DFT results

When rhombohedral LiZnH$_3$ in No. 167 is calculated with HSE06, the ΔH$_f$ is -0.09 eV atom⁻¹. When tetragonal ZnSnSb$_2$ in No. 115 is calculated with MGGAC, the theoretical energy gap is 0.47 eV. In the lab, ZnSnSb2 (chalcopyrite, I-42d) shows a band gap of 0.4 eV. We ran r2SCAN on NbZr3C4 in Pmmm and found that its atomic volume is 12.6 Å³/atom. We ran LDA on orthorhombic Mo$_3$Rh$_5$ in No. 38 (remark: doubtful: it includes the strain energy of another functional's geometry) and found that its ΔH$_f$ is -0.23 eV atom⁻¹. We ran MACE-MPA-0 (machine-learned potential) on rhombohedral BaHfTe$_3$ in No. 167 and found that its shear modulus (VRH average) is 13.71 GPa, its E$_{VRH}$ is 37.41 GPa, its elastic constant C$_{11}$ is 77.44 GPa, its elastic constant C$_{12}$ is 43.46 GPa, its elastic constant C$_{13}$ is 31.61 GPa and its elastic constant C$_{33}$ is 56.54 GPa. When LaYPd2O5 in Pm is calculated with PBEsol, the low-frequency dielectric constant is 18.9. We ran HSE06 on tetragonal Ba$_3$ZnN$_2$O in No. 123 and found that its ΔH$_f$ is -1.06 eV atom⁻¹. We ran SCAN0 on rhombohedral Pb$_2$BiI in No. 166 and found that its theoretical energy gap is 0.51 eV. When Ni2Zn2Ge in P-3m1 is calculated with r2SCAN, the lattice parameter a is 3.946 Å, the c-axis lattice parameter is 4.984 Å, the density ρ is 7.927 g/cm^3 and the avg. NN distance r$_{NN}$ is 2.411 Å. We ran PBEsol+DMFT on CrGa4 in Im-3m and found that its theoretical energy gap is 0.00 eV. When hexagonal ordered NbSe$_{1.5}$Te$_{0.5}$ in No. 187 is calculated with r2SCAN+D3(BJ), the lowest zone-centre optic mode frequency (negative when imaginary) is 12.95 cm-1. When Sn3SiGe in R3m is calculated with optPBE-vdW, the atomic volume is 30.8 Å³/atom. We ran r2SCAN-L on monoclinic Ag$_2$ZnSiS$_4$ in No. 7 (under biaxial strain of +3% in the (010) plane) and found that its strain energy per atom is 9.443 meV atom⁻¹ and its mean in-plane stress (negative in compression) is 2.476 GPa. When monoclinic Sc$_3$BiSeTe$_5$ in No. 8 is calculated with rVV10, the atomic volume is 31.0 Å³/atom. We ran HSE03 on B2 CoAl (under biaxial strain of +1% in the (111) plane) and found that its theoretical energy gap is 0.00 eV. In experiments on unstrained CoAl (Pm-3m), the band gap is 0 eV (metallic, no gap). When fcc Ag (ε_[110] = +1%, uniaxial) is calculated with HSE06, the DOS within ~0.2 eV of E$_F$ is 0.234 states/eV per atom and the average band velocity magnitude at E$_F$ is 16.21 10⁵ m/s.